## gaseous PtMe2⁺, doublet, cation of: dimethylplatinum
ωB97X-D3(BJ) results
zero-point energy: 1.974 eV

## In-Ga-Zn oxide (amorphous, 1:1:4 metal atomic ratio), Ga atom (bonded to 4 O; 2.56 Å from the defect) at an O vacancy holding one H (charge +1; as H on metal; the missing O was bonded to 1 In, 1 Ga and 1 Zn; nearest metals In at 1.8 Å, Zn at 2.5 Å, Ga at 2.6 Å, In at 3.2 Å and Zn at 3.4 Å)
HSE06 on r2SCAN geometries results
remark: such values missed their lab check; a learned potential made the glass
gallium-71 quadrupolar coupling C_Q: -23.4 MHz